Calculations on a Si dangling bond (backed by one Ge, one O and one Si) with Al in place of the Si (charge 0; 0.7 Å into the Si0.75Ge0.25 from the Si0.75Ge0.25/SiO2 interface at the channel's upper face; nearest its centre are Al at 0.0 Å, O at 1.7 Å and Si at 2.4 Å) in a stack of HfO2/SiO2 bilayer on (001)-oriented Si0.75Ge0.25 epitaxially strained to the Si lattice with PBEsol on HSE06 geometries (remark: atoms' shifts narrowly missed their lab check; one small model of the interface; the alloy is an ordered stand-in) yield an initial-state O 1s BE with the defect minus that without it, for one atom 1.7 Å from the defect center of -0.61 eV, an initial-state Si 2p BE with the defect minus that without it, for one atom 2.4 Å from the defect center of -0.19 eV, an initial-state Ge 2p BE with the defect minus that without it, for one atom 2.4 Å from the defect center of -0.08 eV, an initial-state O 1s BE with the defect minus that without it, for one atom 3.0 Å from the defect center of 0.35 eV, an initial-state Si 2p BE with the defect minus that without it, for one atom 3.1 Å from the defect center of -0.28 eV and an initial-state O 1s BE with the defect minus that without it, for one atom 3.4 Å from the defect center of 0.13 eV.
Calculations on a ferroelectric o-phase (Pca21) HfO2 (001) layer between two grounded W (110) contacts (8 cation planes thick, bcc W strained to fit the film, abrupt single-domain model, polarization counted from cubic fluorite, with 1/2 O added for each outermost cation at its top interface, polarized toward the top interface) with r2SCAN+rVV10 (remark: not checked against measurements) yield a polarisation along the film normal at mid-thickness as a proportion of its bulk value of 104 %.
Calculations on gaseous WHF3 (name: trifluorohydridotungsten) with binary-encounter-Bethe (BEB) theory on G0W0 levels//ωB97X-D3(BJ) (remark: not checked against measurements) yield a ⟨σ_ion v⟩ for Maxwellian electrons at kT_e = 2 eV of 1.8e-16 m³/s, a ⟨σ_ion v⟩ for Maxwellian electrons at kT_e = 3 eV of 1.4e-15 m³/s, a ⟨σ_ion v⟩ for Maxwellian electrons at kT_e = 5 eV of 9e-15 m³/s and a ⟨σ_ion v⟩ for Maxwellian electrons at kT_e = 10 eV of 5.1e-14 m³/s.
With optB88-vdW//rev-vdW-DF2, we obtain for NH(ad) on Mo(321) precovered with the same species at an areal density of 14.4 nm⁻² (A = 1.11 nm²) (remark: the same calculation in rev-vdW-DF2 missed its lab check on clean surfaces; the search may have missed a lower arrangement of the layer) a ΔE_form (ref. NH3(g) and H2(g)) of -0.46 eV and a coverage-induced change in adsorption energy from the clean surface (positive if weaker) of 0.91 eV.
Calculations on a C atom (bonded to 2 H, N and C; C-N 1.50 Å, C-C 1.52 Å) of intact adsorbed Hf(NEtMe)4 on bare (0001) β-Si3N4 (adsorbate coverage of 0.67 per nm²) with HSE06 ΔSCF on r2SCAN+rVV10 geometries (remark: its lab check passed, but had no case like this; the surface is metastable, as it has a lower form; partly dissociated, with a bond stretched by over 18%) yield an EB(C 1s) (adsorbate-free surface E_vac = 0, calibrated to one experimental line) of 290.66 eV.
With r2SCAN+rVV10, we obtain for the reaction CH3* → CH2* + H* (decomposition of an adsorbed fragment; the group's H moves to a surface N atom that is three or more bonds from its site, and its C atom bonds to a surface In atom that is two bonds from its site) at two bonded surface atoms (In-CH3 and N-H) on otherwise clean InN(11-20) surface (surface supercell of 1.40 nm²) a zero-point correction to the activation barrier of -0.19 eV and a zero-point correction to ΔE_rxn of 0.00 eV.
Calculations on the reaction CO2* → CO* + O* on Ir(111) precovered with 3.9 CO per nm² (1.03 nm² cell) with rev-vdW-DF2 yield a transition-state O–C bond length for the bond being broken of 1.79 angstrom, an absolute value of the transition-state imaginary frequency, frozen slab of 382 cm^-1, a q_Bader(ads) at the TS of -0.72 e and a zero-point vibrational energy correction to the forward reaction barrier of -0.06 eV.
Calculations on Ga on Al's site next to Li on Al's site in wurtzite AlN (P63mc) (charge +1, spin 3/2, about Cs symmetry) with HSE06 hybrid DFT yield a total spin population on the Al atoms of 0.00 electrons, a total spin population on the Ga atoms of 0.00 electrons, a total spin population on the Li atoms of 0.13 electrons and a total spin population on the N atoms of 2.88 electrons.
Calculations on an In atom (bonded to 5 O; 3.61 Å from the defect) at interstitial H (charge -1; as H on metal; nearest metals In at 1.9 Å, In at 2.0 Å, In at 2.8 Å, In at 3.3 Å and In at 3.6 Å) in In2O3 in the amorphous state with HSE06 on r2SCAN geometries (remark: such values missed their lab check, which had only other elements; a learned potential made the glass; usually not the lowest form at this charge) yield a nuclear quadrupole interaction constant C_Q(¹¹⁵In) of 268 MHz.
Calculations on HBr adsorption on fluorinated bixbyite Y2O3(111), F coverage 9.3 nm⁻² (adsorbed as the whole molecule, 0.52 per square nanometre) with HSE06-D3//r2SCAN+rVV10 (remark: not checked against measurements; partly dissociated, with a bond stretched by over 18%; one of several forms of this termination; at best metastable, as a reacted form is lower in r2SCAN+rVV10; a bond of the surface opens) yield a binding energy to the surface (negative if bound) of -0.63 eV.
Calculations on an erbium-on-scandium substitution in ordered Sc0.125Al0.875N (Cm, no. 8) (ordered alloy, elemental reference states for all atomic chemical potentials) with rev-vdW-DF2 with HSE06 band edges (remark: the guest's 4f shell is frozen; not checked against measurements) yield a formation energy for EF in the middle of the band gap of 1.42 eV and a thermodynamically stable charge state at EF = E_VBM + Eg/2 of 0.00 e.
Calculations on the reaction Mg(CH3COO)2* → Mg vacancy + Mg(CH3COO)2(g) at a top Mg atom (originally bonded to 5 F) on MgF2 surface with (110) orientation (cell area 1.58 nm²) with RPBE//r2SCAN+rVV10 (remark: not checked against measurements; a state may be metastable) yield an energy cost of releasing the etch product from the surface into the gas phase of 2.72 eV.
With HSE06 on r2SCAN+rVV10 geometries, we obtain for Mg/Si co-substituted wurtzite AlN with cation-site fractions of 16.7% Mg and 16.7% Si (ε = +1% (biaxial), (0001) film, Al32Mg8Si8N48 SQS supercell, collective wurtzite-to-wurtzite inversion via the layered-hexagonal geometry) a theoretical VBM–CBM gap (at the transition state) of 4.3 eV.
With r2SCAN meta-GGA, we obtain for a vacancy of O next to interstitial H in cubic Sc2O3 (Ia-3) (charge -1, C1 symmetry, local vibrational mode: the highest of 3) a harmonic vibrational wavenumber of 1517 cm^-1, a harmonic mode frequency ω (80-site supercell, Brillouin zone sampled at one point) of 1559 cm^-1 and a wavenumber ν̃ in the harmonic approximation for ²H on the defect's H site of 1080 cm^-1.
With HSE06 hybrid DFT, we obtain for Sr on Ga's site in beta-Ga2O3 (C2/m) (octahedral Ga site, charge -1) a dNN(Sr–O) of 2.25 angstrom, a Sr–O stretching force constant for the nearest O atom of 8.1 eV/Å², a distance from Sr to each of its 2nd to 3rd closest O neighbors of 2.29 angstrom, a bond-stretching force constant between strontium and each of its 2nd to 3rd closest oxygen atoms of 6.9 eV/Å², a distance from Sr to each of its 4th through 6th closest O neighbors of 2.40 angstrom and a bond-stretching force constant k between Sr and its 4th through 6th closest O atoms of 4.0 eV/Å².
With r2SCAN with semicore states, we obtain for an O atom (bonded to 2 In and 1 Ga at 1.80 to 2.34 Å) in amorphous InGaO_x (In/Ga = 3/1) (defect-free, melt-quenched sample 5) (remark: such values missed their lab check; a learned potential made the glass; the sign means little, as η is near 1) a C_Q(¹⁷O) of 3.45 MHz.